Simulation summary

| compound | case | functional | substitution energy [eV] |
|---|---|---|---|
| GeSb₂Te₄ | point defect In_Ge in a sheet, 1 in 4 | PET-OMat-S (machine-learned potential) | -0.46 |